Calculated properties

ordered Cd0.875Zn0.125Se0.625Te0.375 (P3m1), neutral oxygen at an interstitial site, 48-atom cell, chemical potentials of the pure elements | MACE-MPA-0 (machine-learned potential) | formation energy: -0.19 eV
KInTe2 (I4/mcm), neutral tellurium self-interstitial, 32-atom cell, chemical potentials of the pure elements | r2SCAN meta-GGA | formation energy: 1.49 eV
AgGa2Se4 (P-42m), neutral oxygen at an interstitial site, 28-atom cell, chemical potentials of the pure elements | HSE06 hybrid DFT (remark: doubtful: it includes the strain energy of another functional's geometry) | formation energy: -1.15 eV
NbWS3Te (Pm), neutral niobium antisite on the tungsten site, 36-atom cell, chemical potentials of the pure elements | r2SCAN-L (remark: doubtful: it includes the strain energy of another functional's geometry) | formation energy: -0.94 eV
Hf3Rh4In (R-3m), neutral rhodium vacancy defect (8-fold site), 32-atom cell, chemical potentials of the pure elements | HSE06 hybrid DFT (remark: doubtful: it includes the strain energy of another functional's geometry) | formation energy: 1.73 eV
calcium tungstate (P2/c), neutral tungsten vacancy defect, 24-atom cell, chemical potentials of the pure elements | r2SCAN+D3(BJ) | formation energy: 13.50 eV
BaLaO (P4/nmm), neutral O vacancy, 24-atom cell, from the pure elements | HSE06 hybrid DFT (remark: doubtful: it includes the strain energy of another functional's geometry) | formation energy: 6.40 eV
HfNbPtS6 (P3m1), neutral lithium at an interstitial site, 36-atom cell, chemical potentials of the pure elements | r2SCAN+D3(BJ) | formation energy: -2.09 eV
YSc7N8 (Fm-3m), neutral nitrogen vacancy defect (next to 6 Sc), 32-atom cell, chemical potentials of the pure elements | HSE06 hybrid DFT (remark: doubtful: it includes the strain energy of another functional's geometry) | formation energy: 3.74 eV
HfTa4Nb2C7 (C2/m), neutral nitrogen at an interstitial site, 28-atom cell, chemical potentials of the pure elements | PET-OMat-S (machine-learned potential) | formation energy: 3.73 eV
Sr2InRh3Sn4 (P-4m2), neutral indium antisite on the tin site (site 2 of 3), 30-atom cell, chemical potentials of the pure elements | r2SCAN meta-GGA | formation energy: 0.23 eV
TaPd9Ga2 (P4/mmm), neutral tantalum vacancy defect, 48-atom cell, chemical potentials of the pure elements | PET-OMAD-S (machine-learned potential) | formation energy: 3.62 eV